First-principles data

orthorhombic HfGeSi (space group Cmcm), element: Ge | PET-OMAD, harmonic (on a structure that the potential relaxed and DFT didn't) | wavenumber of the lowest-lying q = 0 optical phonon computed with an ML potential (negative for an unstable mode): 89 cm⁻¹ | maximum phonon frequency at Γ from a machine-learned interatomic potential (no NAC): 298 cm⁻¹ | minimum phonon frequency over cell-doubling q-points with a machine-learned interatomic potential (negative values denote imaginary frequencies): 61 cm⁻¹ | MLIP minimum phonon frequency ω_min (negative if imaginary, otherwise 0): 0 cm⁻¹ | maximum phonon frequency (machine-learning potential): 312 cm⁻¹ | first moment of the normalised phonon DOS from a machine-learned potential: 191 cm⁻¹
SbNTeO7 (space group C2) | PET-MAD, harmonic (on a structure that the potential relaxed and DFT didn't) | wavenumber of the lowest-lying q = 0 optical phonon computed with an ML potential (negative for an unstable mode): -179 cm⁻¹ | maximum phonon frequency at Γ from a machine-learned interatomic potential (no NAC): 2248 cm⁻¹ | minimum phonon frequency over cell-doubling q-points with a machine-learned interatomic potential (negative values denote imaginary frequencies): -176 cm⁻¹ | MLIP minimum phonon frequency ω_min (negative if imaginary, otherwise 0): -179 cm⁻¹ | maximum phonon frequency (machine-learning potential): 2258 cm⁻¹
Ti3RhH4 (space group P4/mmm) | a learned potential, harmonic, on a structure that the potential relaxed and DFT didn't | wavenumber of the lowest-lying q = 0 optical phonon computed with an ML potential (negative for an unstable mode): 129 cm⁻¹ | maximum phonon frequency at Γ from a machine-learned interatomic potential (no NAC): 1393 cm⁻¹ | minimum phonon frequency over cell-doubling q-points with a machine-learned interatomic potential (negative values denote imaginary frequencies): 57 cm⁻¹ | MLIP minimum phonon frequency ω_min (negative if imaginary, otherwise 0): 0 cm⁻¹ | maximum phonon frequency (machine-learning potential): 1416 cm⁻¹ | first moment of the normalised phonon DOS from a machine-learned potential: 747 cm⁻¹
orthorhombic MoO₃·H₂O (space group Cmc2₁) | PET-MAD, harmonic (on a structure that the potential relaxed and DFT didn't) | wavenumber of the lowest-lying q = 0 optical phonon computed with an ML potential (negative for an unstable mode): -205 cm⁻¹ | maximum phonon frequency at Γ from a machine-learned interatomic potential (no NAC): 3642 cm⁻¹ | minimum phonon frequency over cell-doubling q-points with a machine-learned interatomic potential (negative values denote imaginary frequencies): -217 cm⁻¹ | MLIP minimum phonon frequency ω_min (negative if imaginary, otherwise 0): -217 cm⁻¹ | maximum phonon frequency (machine-learning potential): 3652 cm⁻¹
La4Pt3 (space group I-43d) | PET-MAD, harmonic, on a structure that the potential relaxed and DFT didn't | wavenumber of the lowest-lying q = 0 optical phonon computed with an ML potential (negative for an unstable mode): 26 cm⁻¹ | maximum phonon frequency at Γ from a machine-learned interatomic potential (no NAC): 125 cm⁻¹ | minimum phonon frequency over cell-doubling q-points with a machine-learned interatomic potential (negative values denote imaginary frequencies): 8 cm⁻¹ | MLIP minimum phonon frequency ω_min (negative if imaginary, otherwise 0): 0 cm⁻¹ | maximum phonon frequency (machine-learning potential): 127 cm⁻¹ | first moment of the normalised phonon DOS from a machine-learned potential: 69 cm⁻¹
orthorhombic MgZrGe (space group Pnma), element: Ge | a learned potential, harmonic, on a structure that the potential relaxed and DFT didn't | wavenumber of the lowest-lying q = 0 optical phonon computed with an ML potential (negative for an unstable mode): 106 cm⁻¹ | maximum phonon frequency at Γ from a machine-learned interatomic potential (no NAC): 321 cm⁻¹ | minimum phonon frequency over cell-doubling q-points with a machine-learned interatomic potential (negative values denote imaginary frequencies): 64 cm⁻¹ | MLIP minimum phonon frequency ω_min (negative if imaginary, otherwise 0): 0 cm⁻¹ | maximum phonon frequency (machine-learning potential): 325 cm⁻¹ | first moment of the normalised phonon DOS from a machine-learned potential: 195 cm⁻¹
monoclinic CaNbO₄H (space group P2₁) | a learned potential, harmonic, on a structure that the potential relaxed and DFT didn't | wavenumber of the lowest-lying q = 0 optical phonon computed with an ML potential (negative for an unstable mode): 89 cm⁻¹ | maximum phonon frequency at Γ from a machine-learned interatomic potential (no NAC): 3277 cm⁻¹ | minimum phonon frequency over cell-doubling q-points with a machine-learned interatomic potential (negative values denote imaginary frequencies): 68 cm⁻¹ | MLIP minimum phonon frequency ω_min (negative if imaginary, otherwise 0): 0 cm⁻¹ | maximum phonon frequency (machine-learning potential): 3343 cm⁻¹ | first moment of the normalised phonon DOS from a machine-learned potential: 559 cm⁻¹
CsTaB2O6 (space group Amm2) | a learned potential, harmonic, on a structure that the potential relaxed and DFT didn't | wavenumber of the lowest-lying q = 0 optical phonon computed with an ML potential (negative for an unstable mode): -117 cm⁻¹ | maximum phonon frequency at Γ from a machine-learned interatomic potential (no NAC): 1400 cm⁻¹ | minimum phonon frequency over cell-doubling q-points with a machine-learned interatomic potential (negative values denote imaginary frequencies): -118 cm⁻¹ | MLIP minimum phonon frequency ω_min (negative if imaginary, otherwise 0): -118 cm⁻¹ | maximum phonon frequency (machine-learning potential): 1557 cm⁻¹
cubic MoTc (space group Pm3̄m) | a learned potential, harmonic, on a structure that the potential relaxed and DFT didn't | wavenumber of the lowest-lying q = 0 optical phonon computed with an ML potential (negative for an unstable mode): -65 cm⁻¹ | maximum phonon frequency at Γ from a machine-learned interatomic potential (no NAC): -65 cm⁻¹ | minimum phonon frequency over cell-doubling q-points with a machine-learned interatomic potential (negative values denote imaginary frequencies): 103 cm⁻¹ | MLIP minimum phonon frequency ω_min (negative if imaginary, otherwise 0): -65 cm⁻¹ | maximum phonon frequency (machine-learning potential): 249 cm⁻¹
monoclinic NaCa₄B₃O₉ (space group C2) | a learned potential, harmonic, on a structure that the potential relaxed and DFT didn't | wavenumber of the lowest-lying q = 0 optical phonon computed with an ML potential (negative for an unstable mode): 108 cm⁻¹ | maximum phonon frequency at Γ from a machine-learned interatomic potential (no NAC): 1312 cm⁻¹ | minimum phonon frequency over cell-doubling q-points with a machine-learned interatomic potential (negative values denote imaginary frequencies): 69 cm⁻¹ | MLIP minimum phonon frequency ω_min (negative if imaginary, otherwise 0): 0 cm⁻¹ | maximum phonon frequency (machine-learning potential): 1419 cm⁻¹ | first moment of the normalised phonon DOS from a machine-learned potential: 477 cm⁻¹
orthorhombic LiPtH₃ (space group Cmcm), element: H | PET-OMat, harmonic (on a structure that the potential relaxed and DFT didn't) | wavenumber of the lowest-lying q = 0 optical phonon computed with an ML potential (negative for an unstable mode): -501 cm⁻¹ | maximum phonon frequency at Γ from a machine-learned interatomic potential (no NAC): 1890 cm⁻¹ | minimum phonon frequency over cell-doubling q-points with a machine-learned interatomic potential (negative values denote imaginary frequencies): -522 cm⁻¹ | MLIP minimum phonon frequency ω_min (negative if imaginary, otherwise 0): -522 cm⁻¹ | maximum phonon frequency (machine-learning potential): 1890 cm⁻¹
cubic PdAsS (space group P2₁3) | a learned potential, harmonic, on a structure that the potential relaxed and DFT didn't | wavenumber of the lowest-lying q = 0 optical phonon computed with an ML potential (negative for an unstable mode): 101 cm⁻¹ | maximum phonon frequency at Γ from a machine-learned interatomic potential (no NAC): 332 cm⁻¹ | minimum phonon frequency over cell-doubling q-points with a machine-learned interatomic potential (negative values denote imaginary frequencies): 61 cm⁻¹ | MLIP minimum phonon frequency ω_min (negative if imaginary, otherwise 0): 0 cm⁻¹ | maximum phonon frequency (machine-learning potential): 341 cm⁻¹ | first moment of the normalised phonon DOS from a machine-learned potential: 199 cm⁻¹